Compound; Method; Remark; Result
Si₀.₂₅Ge₀.₇₅/Si₀.₃₇₅Ge₀.₆₂₅ heterostructure on Si₀.₇₅Ge₀.₂₅(001); HSE06 with spin–orbit coupling; -; "conduction band offset Ec(Si₀.₃₇₅Ge₀.₆₂₅) − Ec(Si₀.₂₅Ge₀.₇₅) -0.0465 eV; valence band offset Ev(Si₀.₂₅Ge₀.₇₅) − Ev(Si₀.₃₇₅Ge₀.₆₂₅) 0.133 eV; computed energy gap of Si₀.₂₅Ge₀.₇₅ 0.728 eV; computed energy gap of Si₀.₃₇₅Ge₀.₆₂₅ 0.814 eV"
In₀.₉₃₇₅Ga₀.₀₆₂₅As₀.₉₃₇₅Sb₀.₀₆₂₅/Al₀.₅Ga₀.₅As₀.₃₇₅Sb₀.₆₂₅ heterostructure on InP(001); HSE06 with spin–orbit coupling; -; "conduction band offset Ec(Al₀.₅Ga₀.₅As₀.₃₇₅Sb₀.₆₂₅) − Ec(In₀.₉₃₇₅Ga₀.₀₆₂₅As₀.₉₃₇₅Sb₀.₀₆₂₅) 1.23 eV; valence band offset Ev(In₀.₉₃₇₅Ga₀.₀₆₂₅As₀.₉₃₇₅Sb₀.₀₆₂₅) − Ev(Al₀.₅Ga₀.₅As₀.₃₇₅Sb₀.₆₂₅) -0.0994 eV; computed energy gap of Al₀.₅Ga₀.₅As₀.₃₇₅Sb₀.₆₂₅ 1.34 eV"
In₀.₁₂₅Ga₀.₈₇₅As₀.₁₂₅Sb₀.₈₇₅/In₀.₅₆₂₅Al₀.₄₃₇₅As heterostructure on In₀.₅₅Ga₀.₄₅As(001); HSE06 with spin–orbit coupling; -; "conduction band offset Ec(In₀.₅₆₂₅Al₀.₄₃₇₅As) − Ec(In₀.₁₂₅Ga₀.₈₇₅As₀.₁₂₅Sb₀.₈₇₅) -0.283 eV; valence band offset Ev(In₀.₁₂₅Ga₀.₈₇₅As₀.₁₂₅Sb₀.₈₇₅) − Ev(In₀.₅₆₂₅Al₀.₄₃₇₅As) 1.06 eV; computed energy gap of In₀.₁₂₅Ga₀.₈₇₅As₀.₁₂₅Sb₀.₈₇₅ 0.518 eV; computed energy gap of In₀.₅₆₂₅Al₀.₄₃₇₅As 1.29 eV"
In₀.₅Ga₀.₅As/Al₀.₂₅Ga₀.₇₅As₀.₆₂₅Sb₀.₃₇₅ heterostructure on InP(001); HSE06 with spin–orbit coupling; -; "conduction band offset Ec(Al₀.₂₅Ga₀.₇₅As₀.₆₂₅Sb₀.₃₇₅) − Ec(In₀.₅Ga₀.₅As) 0.564 eV; valence band offset Ev(In₀.₅Ga₀.₅As) − Ev(Al₀.₂₅Ga₀.₇₅As₀.₆₂₅Sb₀.₃₇₅) -0.231 eV; computed energy gap of In₀.₅Ga₀.₅As 0.652 eV; computed energy gap of Al₀.₂₅Ga₀.₇₅As₀.₆₂₅Sb₀.₃₇₅ 0.985 eV"
In₀.₃₁₂₅Ga₀.₆₈₇₅As/In₀.₇₅Ga₀.₂₅As₀.₁₈₇₅P₀.₈₁₂₅ heterostructure on In₀.₂₅Ga₀.₇₅As(001); HSE06 with spin–orbit coupling; -; "conduction band offset Ec(In₀.₇₅Ga₀.₂₅As₀.₁₈₇₅P₀.₈₁₂₅) − Ec(In₀.₃₁₂₅Ga₀.₆₈₇₅As) 0.196 eV; valence band offset Ev(In₀.₃₁₂₅Ga₀.₆₈₇₅As) − Ev(In₀.₇₅Ga₀.₂₅As₀.₁₈₇₅P₀.₈₁₂₅) 0.337 eV; computed energy gap of In₀.₃₁₂₅Ga₀.₆₈₇₅As 0.809 eV; computed energy gap of In₀.₇₅Ga₀.₂₅As₀.₁₈₇₅P₀.₈₁₂₅ 1.34 eV"
In₀.₂₅Ga₀.₇₅N/Al₀.₆₈₇₅Ga₀.₃₁₂₅N heterostructure on GaN(0001); HSE06 with spin–orbit coupling; -; "conduction band offset Ec(Al₀.₆₈₇₅Ga₀.₃₁₂₅N) − Ec(In₀.₂₅Ga₀.₇₅N) 1.48 eV; computed energy gap of In₀.₂₅Ga₀.₇₅N 2.30 eV; computed energy gap of Al₀.₆₈₇₅Ga₀.₃₁₂₅N 4.45 eV"
In₀.₃₇₅Ga₀.₆₂₅As/In₀.₃₁₂₅Al₀.₃₇₅Ga₀.₃₁₂₅As heterostructure on In₀.₃₇₅Al₀.₆₂₅As(001); HSE06 with spin–orbit coupling; -; "conduction band offset Ec(In₀.₃₁₂₅Al₀.₃₇₅Ga₀.₃₁₂₅As) − Ec(In₀.₃₇₅Ga₀.₆₂₅As) 0.389 eV; valence band offset Ev(In₀.₃₇₅Ga₀.₆₂₅As) − Ev(In₀.₃₁₂₅Al₀.₃₇₅Ga₀.₃₁₂₅As) 0.199 eV; computed energy gap of In₀.₃₇₅Ga₀.₆₂₅As 0.726 eV; computed energy gap of In₀.₃₁₂₅Al₀.₃₇₅Ga₀.₃₁₂₅As 1.31 eV"
InAs/In0.125Al0.5Ga0.375P0.125Sb0.875 on InP(001); HSE06 with spin–orbit coupling; -; "conduction band offset Ec(In₀.₁₂₅Al₀.₅Ga₀.₃₇₅P₀.₁₂₅Sb₀.₈₇₅) − Ec(InAs) 1.10 eV; valence band offset Ev(InAs) − Ev(In₀.₁₂₅Al₀.₅Ga₀.₃₇₅P₀.₁₂₅Sb₀.₈₇₅) -0.420 eV; computed energy gap of InAs 0.319 eV; computed energy gap of In₀.₁₂₅Al₀.₅Ga₀.₃₇₅P₀.₁₂₅Sb₀.₈₇₅ 0.996 eV"
In₀.₃₁₂₅Ga₀.₆₈₇₅As/Al₀.₆₂₅Ga₀.₃₇₅As₀.₅Sb₀.₅ heterostructure on In₀.₃₇₅Al₀.₆₂₅As(001); HSE06 with spin–orbit coupling; -; "conduction band offset Ec(Al₀.₆₂₅Ga₀.₃₇₅As₀.₅Sb₀.₅) − Ec(In₀.₃₁₂₅Ga₀.₆₈₇₅As) 0.904 eV; valence band offset Ev(In₀.₃₁₂₅Ga₀.₆₈₇₅As) − Ev(Al₀.₆₂₅Ga₀.₃₇₅As₀.₅Sb₀.₅) -0.143 eV; computed energy gap of In₀.₃₁₂₅Ga₀.₆₈₇₅As 0.719 eV; computed energy gap of Al₀.₆₂₅Ga₀.₃₇₅As₀.₅Sb₀.₅ 1.48 eV"
InAs/AlAs₀.₂₅Sb₀.₇₅ heterostructure on AlAs₀.₂₅Sb₀.₇₅(001); HSE06 with spin–orbit coupling; -; "conduction band offset Ec(AlAs₀.₂₅Sb₀.₇₅) − Ec(InAs) 1.23 eV; valence band offset Ev(InAs) − Ev(AlAs₀.₂₅Sb₀.₇₅) -0.0662 eV; computed energy gap of InAs 0.307 eV; computed energy gap of AlAs₀.₂₅Sb₀.₇₅ 1.47 eV"
Ge₀.₉₆₈₇₅Sn₀.₀₃₁₂₅/Si₀.₇₁₈₇₅Ge₀.₂₈₁₂₅ heterostructure on Si₀.₇₅Ge₀.₂₅(001); HSE06 with spin–orbit coupling; -; "conduction band offset Ec(Si₀.₇₁₈₇₅Ge₀.₂₈₁₂₅) − Ec(Ge₀.₉₆₈₇₅Sn₀.₀₃₁₂₅) -0.301 eV; valence band offset Ev(Ge₀.₉₆₈₇₅Sn₀.₀₃₁₂₅) − Ev(Si₀.₇₁₈₇₅Ge₀.₂₈₁₂₅) 0.824 eV; computed energy gap of Ge₀.₉₆₈₇₅Sn₀.₀₃₁₂₅ 0.493 eV; computed energy gap of Si₀.₇₁₈₇₅Ge₀.₂₈₁₂₅ 1.02 eV"
In₀.₈₁₂₅Ga₀.₁₈₇₅As₀.₆₈₇₅P₀.₃₁₂₅/In₀.₃₁₂₅Al₀.₆₈₇₅As₀.₉₃₇₅P₀.₀₆₂₅ heterostructure on InP(001); HSE06 with spin–orbit coupling; -; "conduction band offset Ec(In₀.₃₁₂₅Al₀.₆₈₇₅As₀.₉₃₇₅P₀.₀₆₂₅) − Ec(In₀.₈₁₂₅Ga₀.₁₈₇₅As₀.₆₈₇₅P₀.₃₁₂₅) 0.781 eV; valence band offset Ev(In₀.₈₁₂₅Ga₀.₁₈₇₅As₀.₆₈₇₅P₀.₃₁₂₅) − Ev(In₀.₃₁₂₅Al₀.₆₈₇₅As₀.₉₃₇₅P₀.₀₆₂₅) 0.222 eV; computed energy gap of In₀.₈₁₂₅Ga₀.₁₈₇₅As₀.₆₈₇₅P₀.₃₁₂₅ 0.728 eV; computed energy gap of In₀.₃₁₂₅Al₀.₆₈₇₅As₀.₉₃₇₅P₀.₀₆₂₅ 1.73 eV"
Si/Ge₀.₉₃₇₅Sn₀.₀₆₂₅ heterostructure on Si₀.₈₄Ge₀.₁₆(110); HSE06 with spin–orbit coupling; a layer has next to no gap; "conduction band offset Ec(Ge₀.₉₃₇₅Sn₀.₀₆₂₅) − Ec(Si) 0.0703 eV; valence band offset Ev(Si) − Ev(Ge₀.₉₃₇₅Sn₀.₀₆₂₅) -1.13 eV; computed energy gap of Si 1.08 eV; computed energy gap of Ge₀.₉₃₇₅Sn₀.₀₆₂₅ 0.0207 eV"
In0.125Ga0.875As0.1875Sb0.8125/In0.25Al0.25Ga0.5As0.25Sb0.75 on GaSb(001); HSE06 with spin–orbit coupling; -; "conduction band offset Ec(In₀.₂₅Al₀.₂₅Ga₀.₅As₀.₂₅Sb₀.₇₅) − Ec(In₀.₁₂₅Ga₀.₈₇₅As₀.₁₈₇₅Sb₀.₈₁₂₅) 0.171 eV; valence band offset Ev(In₀.₁₂₅Ga₀.₈₇₅As₀.₁₈₇₅Sb₀.₈₁₂₅) − Ev(In₀.₂₅Al₀.₂₅Ga₀.₅As₀.₂₅Sb₀.₇₅) 0.133 eV; computed energy gap of In₀.₁₂₅Ga₀.₈₇₅As₀.₁₈₇₅Sb₀.₈₁₂₅ 0.355 eV; computed energy gap of In₀.₂₅Al₀.₂₅Ga₀.₅As₀.₂₅Sb₀.₇₅ 0.658 eV"
LaScO₃/KNbO₃ heterostructure on LaScO₃(001); a dielectric-dependent hybrid with spin–orbit coupling; this method failed a lab check: barrier for electrons; conduction band offset Ec(KNbO₃) − Ec(LaScO₃) -3.10 eV
GaAs₀.₅Sb₀.₅/Al₀.₃₁₂₅Ga₀.₆₈₇₅As₀.₉₃₇₅Sb₀.₀₆₂₅ heterostructure on In₀.₀₅Ga₀.₉₅As(001); HSE06 with spin–orbit coupling; -; "conduction band offset Ec(Al₀.₃₁₂₅Ga₀.₆₈₇₅As₀.₉₃₇₅Sb₀.₀₆₂₅) − Ec(GaAs₀.₅Sb₀.₅) -0.0202 eV; valence band offset Ev(GaAs₀.₅Sb₀.₅) − Ev(Al₀.₃₁₂₅Ga₀.₆₈₇₅As₀.₉₃₇₅Sb₀.₀₆₂₅) 0.703 eV; computed energy gap of GaAs₀.₅Sb₀.₅ 0.863 eV; computed energy gap of Al₀.₃₁₂₅Ga₀.₆₈₇₅As₀.₉₃₇₅Sb₀.₀₆₂₅ 1.55 eV"
BiGaO3/NaSbO3 on NdGaO3(001); a dielectric-dependent hybrid with spin–orbit coupling; this method failed a lab check: barrier for electrons; conduction band offset Ec(NaSbO₃) − Ec(BiGaO₃) -1.54 eV
In₀.₈₁₂₅Ga₀.₁₈₇₅As/Al₀.₆₂₅Ga₀.₃₇₅As₀.₅₆₂₅Sb₀.₄₃₇₅ heterostructure on InP(001); HSE06 with spin–orbit coupling; -; "conduction band offset Ec(Al₀.₆₂₅Ga₀.₃₇₅As₀.₅₆₂₅Sb₀.₄₃₇₅) − Ec(In₀.₈₁₂₅Ga₀.₁₈₇₅As) 1.12 eV; valence band offset Ev(In₀.₈₁₂₅Ga₀.₁₈₇₅As) − Ev(Al₀.₆₂₅Ga₀.₃₇₅As₀.₅₆₂₅Sb₀.₄₃₇₅) 0.000391 eV; computed energy gap of In₀.₈₁₂₅Ga₀.₁₈₇₅As 0.421 eV; computed energy gap of Al₀.₆₂₅Ga₀.₃₇₅As₀.₅₆₂₅Sb₀.₄₃₇₅ 1.54 eV"
In0.1875Ga0.8125Sb/AlAs0.375Sb0.625 on GaSb(001); HSE06 with spin–orbit coupling; -; "conduction band offset Ec(AlAs₀.₃₇₅Sb₀.₆₂₅) − Ec(In₀.₁₈₇₅Ga₀.₈₁₂₅Sb) 0.278 eV; valence band offset Ev(In₀.₁₈₇₅Ga₀.₈₁₂₅Sb) − Ev(AlAs₀.₃₇₅Sb₀.₆₂₅) 0.623 eV; computed energy gap of In₀.₁₈₇₅Ga₀.₈₁₂₅Sb 0.425 eV; computed energy gap of AlAs₀.₃₇₅Sb₀.₆₂₅ 1.33 eV"
Si₀.₁₂₅Ge₀.₈₇₅/Si₀.₉₃₇₅Sn₀.₀₆₂₅ heterostructure on Si₀.₃₇₅Ge₀.₆₂₅(001); HSE06 with spin–orbit coupling; -; "conduction band offset Ec(Si₀.₉₃₇₅Sn₀.₀₆₂₅) − Ec(Si₀.₁₂₅Ge₀.₈₇₅) -0.580 eV; valence band offset Ev(Si₀.₁₂₅Ge₀.₈₇₅) − Ev(Si₀.₉₃₇₅Sn₀.₀₆₂₅) 0.530 eV; computed energy gap of Si₀.₁₂₅Ge₀.₈₇₅ 0.834 eV; computed energy gap of Si₀.₉₃₇₅Sn₀.₀₆₂₅ 0.784 eV"
GaAs₀.₆₈₇₅Sb₀.₃₁₂₅/Al₀.₈₇₅Ga₀.₁₂₅As heterostructure on AlAs(001); HSE06 with spin–orbit coupling; -; "conduction band offset Ec(Al₀.₈₇₅Ga₀.₁₂₅As) − Ec(GaAs₀.₆₈₇₅Sb₀.₃₁₂₅) 0.102 eV; valence band offset Ev(GaAs₀.₆₈₇₅Sb₀.₃₁₂₅) − Ev(Al₀.₈₇₅Ga₀.₁₂₅As) 0.981 eV; computed energy gap of GaAs₀.₆₈₇₅Sb₀.₃₁₂₅ 0.900 eV; computed energy gap of Al₀.₈₇₅Ga₀.₁₂₅As 1.98 eV"
β-Al₀.₂₅Ga₁.₇₅O₃/β-Al₀.₇₅In₀.₂₅GaO₃ heterostructure on β-Ga₂O₃(010); a dielectric-dependent hybrid with spin–orbit coupling; -; "conduction band offset Ec(β-Al₀.₇₅In₀.₂₅GaO₃) − Ec(β-Al₀.₂₅Ga₁.₇₅O₃) 0.256 eV; computed energy gap of β-Al₀.₂₅Ga₁.₇₅O₃ 5.24 eV; computed energy gap of β-Al₀.₇₅In₀.₂₅GaO₃ 5.54 eV"
ZnO/Cd₀.₁₈₇₅Zn₀.₈₁₂₅O heterostructure on Cd₀.₁₂₅Zn₀.₈₇₅O(0001); HSE06 with spin–orbit coupling; -; "conduction band offset Ec(Cd₀.₁₈₇₅Zn₀.₈₁₂₅O) − Ec(ZnO) -0.427 eV; computed energy gap of ZnO 2.48 eV; computed energy gap of Cd₀.₁₈₇₅Zn₀.₈₁₂₅O 1.94 eV"
In₀.₈₁₂₅Ga₀.₁₈₇₅As/AlAs₀.₅₆₂₅Sb₀.₄₃₇₅ heterostructure on InP(001); HSE06 with spin–orbit coupling; -; "conduction band offset Ec(AlAs₀.₅₆₂₅Sb₀.₄₃₇₅) − Ec(In₀.₈₁₂₅Ga₀.₁₈₇₅As) 0.955 eV; valence band offset Ev(In₀.₈₁₂₅Ga₀.₁₈₇₅As) − Ev(AlAs₀.₅₆₂₅Sb₀.₄₃₇₅) 0.176 eV; computed energy gap of In₀.₈₁₂₅Ga₀.₁₈₇₅As 0.421 eV; computed energy gap of AlAs₀.₅₆₂₅Sb₀.₄₃₇₅ 1.55 eV"
Cd₀.₂₅Mg₀.₇₅S₀.₈₁₂₅Se₀.₁₈₇₅/GaAs heterostructure on Ge(110); HSE06 with spin–orbit coupling; this method failed a lab check: barrier for electrons; conduction band offset Ec(GaAs) − Ec(Cd₀.₂₅Mg₀.₇₅S₀.₈₁₂₅Se₀.₁₈₇₅) -0.158 eV
In₀.₂₅Ga₀.₇₅As/In₀.₅Al₀.₅P heterostructure on GaAs₀.₈₇₅P₀.₁₂₅(001); HSE06 with spin–orbit coupling; -; "conduction band offset Ec(In₀.₅Al₀.₅P) − Ec(In₀.₂₅Ga₀.₇₅As) 0.375 eV; valence band offset Ev(In₀.₂₅Ga₀.₇₅As) − Ev(In₀.₅Al₀.₅P) 0.868 eV; computed energy gap of In₀.₂₅Ga₀.₇₅As 0.966 eV; computed energy gap of In₀.₅Al₀.₅P 2.21 eV"
Si₀.₇₁₈₇₅Ge₀.₂₈₁₂₅/Si heterostructure on Si(001); HSE06 with spin–orbit coupling; -; "conduction band offset Ec(Si) − Ec(Si₀.₇₁₈₇₅Ge₀.₂₈₁₂₅) -0.0889 eV; valence band offset Ev(Si₀.₇₁₈₇₅Ge₀.₂₈₁₂₅) − Ev(Si) 0.297 eV; computed energy gap of Si₀.₇₁₈₇₅Ge₀.₂₈₁₂₅ 0.915 eV; computed energy gap of Si 1.12 eV"
In₀.₄₃₇₅Ga₀.₅₆₂₅As₀.₉₃₇₅Sb₀.₀₆₂₅/InP heterostructure on InP(001); HSE06 with spin–orbit coupling; -; "conduction band offset Ec(InP) − Ec(In₀.₄₃₇₅Ga₀.₅₆₂₅As₀.₉₃₇₅Sb₀.₀₆₂₅) 0.306 eV; valence band offset Ev(In₀.₄₃₇₅Ga₀.₅₆₂₅As₀.₉₃₇₅Sb₀.₀₆₂₅) − Ev(InP) 0.539 eV; computed energy gap of In₀.₄₃₇₅Ga₀.₅₆₂₅As₀.₉₃₇₅Sb₀.₀₆₂₅ 0.539 eV; computed energy gap of InP 1.38 eV"
In0.375Ga0.625As0.625P0.375/AlAs0.8125P0.1875 on GaAs(001); HSE06 with spin–orbit coupling; -; "conduction band offset Ec(AlAs₀.₈₁₂₅P₀.₁₈₇₅) − Ec(In₀.₃₇₅Ga₀.₆₂₅As₀.₆₂₅P₀.₃₇₅) 0.137 eV; valence band offset Ev(In₀.₃₇₅Ga₀.₆₂₅As₀.₆₂₅P₀.₃₇₅) − Ev(AlAs₀.₈₁₂₅P₀.₁₈₇₅) 0.571 eV; computed energy gap of In₀.₃₇₅Ga₀.₆₂₅As₀.₆₂₅P₀.₃₇₅ 1.25 eV; computed energy gap of AlAs₀.₈₁₂₅P₀.₁₈₇₅ 1.96 eV"
In₀.₄₃₇₅Al₀.₅₆₂₅P/AlP heterostructure on GaAs(001); HSE06 with spin–orbit coupling; -; "conduction band offset Ec(AlP) − Ec(In₀.₄₃₇₅Al₀.₅₆₂₅P) -0.377 eV; valence band offset Ev(In₀.₄₃₇₅Al₀.₅₆₂₅P) − Ev(AlP) 0.0865 eV; computed energy gap of In₀.₄₃₇₅Al₀.₅₆₂₅P 2.18 eV; computed energy gap of AlP 1.89 eV"
MgS₀.₈₇₅Te₀.₁₂₅/Zn₀.₃₁₂₅Cd₀.₆₈₇₅S heterostructure on Zn₀.₈₇₅Cd₀.₁₂₅Se(001); HSE06 with spin–orbit coupling; -; "conduction band offset Ec(Zn₀.₃₁₂₅Cd₀.₆₈₇₅S) − Ec(MgS₀.₈₇₅Te₀.₁₂₅) -1.12 eV; valence band offset Ev(MgS₀.₈₇₅Te₀.₁₂₅) − Ev(Zn₀.₃₁₂₅Cd₀.₆₈₇₅S) 0.0563 eV; computed energy gap of MgS₀.₈₇₅Te₀.₁₂₅ 3.43 eV; computed energy gap of Zn₀.₃₁₂₅Cd₀.₆₈₇₅S 2.36 eV"
Si/Si₀.₅₃₁₂₅Ge₀.₄₃₇₅Sn₀.₀₃₁₂₅ heterostructure on Si₀.₇₅Ge₀.₂₅(001); HSE06 with spin–orbit coupling; -; "conduction band offset Ec(Si₀.₅₃₁₂₅Ge₀.₄₃₇₅Sn₀.₀₃₁₂₅) − Ec(Si) 0.304 eV; valence band offset Ev(Si) − Ev(Si₀.₅₃₁₂₅Ge₀.₄₃₇₅Sn₀.₀₃₁₂₅) -0.452 eV; computed energy gap of Si 0.961 eV; computed energy gap of Si₀.₅₃₁₂₅Ge₀.₄₃₇₅Sn₀.₀₃₁₂₅ 0.813 eV"